Calculated properties

Within PBEsol, the (110) Cu₄Pd₅ surface (I4/mmm) (d_slab = 17.0 Å) (remark: doubtful) is found to have a density of states within about 0.2 eV of the Fermi energy of 0.852 states/eV per atom.
the (100) AlAg₂ surface (P4/nmm) (d_slab = 7.1 Å) was studied in r2SCAN (remark: doubtful), where its density of states within about 0.2 eV of the Fermi energy equals 0.395 states/eV per atom.
Within MS-B86bl, the (100) surface of CaScTaIr2 (I-4m2) (4.3 Å film) is found to have a density of states within about 0.2 eV of the Fermi energy of 1.047 states/eV per atom.
Within r²SCAN+D3(BJ), the (010) surface of Ba6O5F (C2/m) (5.8 Å film) is found to have a density of states within about 0.2 eV of the Fermi energy of 0.349 states/eV per atom.
BiSnAu (F-43m) was studied in vdW-DF-cx (remark: doubtful), where its density of states within about 0.2 eV of the Fermi energy equals 0.398 states/eV per atom.
the (100) VZrSb surface (I4/mmm) (d_slab = 8.0 Å) was studied in HSE06, where its density of states within about 0.2 eV of the Fermi energy equals 0.445 states/eV per atom.
the (11-20) NiSr₈Ba₆ surface (R-3) (d_slab = 11.3 Å) was studied in HSE06, where its density of states within about 0.2 eV of the Fermi energy equals 1.050 states/eV per atom.
Ag₄Zr (I4/m) was studied in r2SCAN, where its density of states within about 0.2 eV of the Fermi energy equals 0.396 states/eV per atom.
Within HSE06, Ru2GeSi (Fm-3m) is found to have a density of states within about 0.2 eV of the Fermi energy of 0.122 states/eV per atom.
Ga₂Ba₃Si₄ (C2/m) was studied in HSE06, where its density of states within about 0.2 eV of the Fermi energy equals 0.363 states/eV per atom.
Within HSE06, the (100) Ni₂PtCo surface (I4/mmm) (d_slab = 9.0 Å) is found to have a density of states within about 0.2 eV of the Fermi energy of 0.278 states/eV per atom, a spin polarisation near the Fermi level of -15.82 % and a maximum site-projected spin moment of 2.350 μ_B.
Within r2SCAN, the (11-20) Al₂Co₂Ti surface (R3m) (d_slab = 5.5 Å) (remark: doubtful: the cells may differ in a second way, such as a distortion that only some of them made, so their differences needn't come from the stated change) is found to have a density of states within about 0.2 eV of the Fermi energy of 0.766 states/eV per atom, a spin polarisation near the Fermi level of -16.24 % and a maximum site-projected spin moment of 1.403 μ_B.
Within PBEsol, Ti₂TaSiC₄ (P3m1) is found to have a density of states within about 0.2 eV of the Fermi energy of 0.288 states/eV per atom, a polycrystalline shear modulus in the Voigt-Reuss-Hill approximation of 60.65 GPa, an E_VRH of 164.5 GPa, a C11 of 299.1 GPa, a C12 of 131.9 GPa and a C13 of 140.3 GPa.
Ga₂BaGe₂ (P-3m1) was studied in LDA, where its density of states within about 0.2 eV of the Fermi energy equals 0.232 states/eV per atom.
the (110) half-Heusler BiNiZr surface (d_slab = 4.4 Å) was studied in PBEsol, where its density of states within about 0.2 eV of the Fermi energy equals 1.695 states/eV per atom.
Within HISS, YB (Cmcm) is found to have a density of states within about 0.2 eV of the Fermi energy of 0.482 states/eV per atom and a mean carrier speed at the Fermi energy of 5.173 10⁵ m/s.
Within vdW-DF-cx, Ti4TaRu5 (P4/mmm) (remark: doubtful) is found to have a density of states within about 0.2 eV of the Fermi energy of 0.464 states/eV per atom.
Within vdW-DF-C09, the (010) CoHfSi surface (Pnma) (d_slab = 7.6 Å) is found to have a density of states within about 0.2 eV of the Fermi energy of 0.756 states/eV per atom.
Within r²SCAN+D3(BJ), the (10-10) ZnRh₂Y₃Mg₃ surface (P-62m) (d_slab = 19.2 Å) is found to have a density of states within about 0.2 eV of the Fermi energy of 0.651 states/eV per atom.
the (010) ZnMg₂Si surface (Amm2) (d_slab = 11.7 Å) was studied in BLYP, where its density of states within about 0.2 eV of the Fermi energy equals 0.356 states/eV per atom.
Within r2SCAN, the (010) Ba₆NO₃F₂ surface (C2/m) (d_slab = 17.6 Å) is found to have a density of states within about 0.2 eV of the Fermi energy of 0.262 states/eV per atom.
manganese (P6₃/mmc) was studied in PBEsol, where its density of states within about 0.2 eV of the Fermi energy equals 1.195 states/eV per atom and its mean carrier speed at the Fermi energy equals 3.011 10⁵ m/s.
A (001) film of LaAlGe2 (about 7 Å thick (on the ordered crystal's own axes), with Cu for the outermost Al) was studied in r2SCAN, where its density of states within about 0.2 eV of the Fermi energy equals 0.433 states/eV per atom.
Within PBEsol, Ca₄Sr₃Ba₂ (C2/m) is found to have a density of states within about 0.2 eV of the Fermi energy of 1.342 states/eV per atom.